Computed values

fluorinated m-HfO2(-111) (18.3 F/nm²), one impact of a neutral 25 eV Ne atom, incident along the normal, on a line that passes 1.14 Å from F 1.0 Å above the top and 1.30 Å from Hf 0.5 Å below the top, slab at 0 K / r2SCAN+rVV10 on r2SCAN geometries (remark: not checked against measurements; one trajectory, not a mean) / energy of the relaxed slab containing the Ne, plus the ejecta at rest, minus that of the untouched slab and the free projectile 2.65 eV
clean Si(100)-p(2×2) with buckled dimers, one impact of a neutral 25 eV C atom, incident along the normal, aimed at a point 0.1 Å from the highest Si atom, on a line that passes 0.10 Å from Si at the top and 1.82 Å from Si 1.4 Å below the top, slab at 0 K / RPBE on r2SCAN geometries (remark: not checked against measurements; not converged with the k-mesh; one trajectory, not a mean) / post-impact energy of the relaxed slab and all species leaving it, kinetic energy excluded, with respect to the original slab and the isolated projectile 4.54 eV
bare amorphous InGaZnO4, one impact of a neutral 15 eV Ar atom, incident along the normal, aimed at a point 0.1 Å from the middle of the widest gap between the top atoms, on a line that passes 1.13 Å from O 1.8 Å below the top and 1.83 Å from Zn 2.4 Å below the top, slab at 0 K / RPBE on r2SCAN geometries (remark: not checked against measurements; one trajectory, not a mean; a learned potential made the glass) / post-impact energy of the relaxed slab and all species leaving it, kinetic energy excluded, with respect to the original slab and the isolated projectile 1.75 eV
β-Si3N4(0001) with 6.0 NH2 and 6.0 NH groups per nm², F-substituted at 4.0 NH2 sites per nm², one impact of a neutral 50 eV Ar atom, incident along the normal, on a line that passes 1.43 Å from F 0.2 Å below the top and 1.64 Å from H 0.8 Å below the top, slab at 0 K / r2SCAN meta-GGA (remark: not checked against measurements; a longer run might end differently; one trajectory, not a mean) / energy of the relaxed slab containing the Ar, plus the ejecta at rest, minus that of the untouched slab and the free projectile 10.37 eV